Computed values

formula  symmetry  functional  result
skutterudite Ge₃Ir₂Se₃  -  r²SCAN+rVV10  atomic volume 20 Å³/atom
ordered CdSn₀.₅Ge₀.₅P₂  I4̄  r²SCANh  calculated direct gap E_g^dir 1.53 eV; calculated band gap with SOC 1.53 eV; volumetric mass density 4.71 g/cm³; E_compound − E_competing phases 4 meV atom⁻¹
CsAu₃SnSi₂Te₆  P3  r²SCAN+rVV10  bulk elastic modulus 15 GPa
Hg(IO3)2  P21  an optimally tuned hybrid (PBE-based, with a spin-orbit correction)  excess of the minimum direct energy gap over E_g as predicted by the optimally tuned hybrid 0.01 eV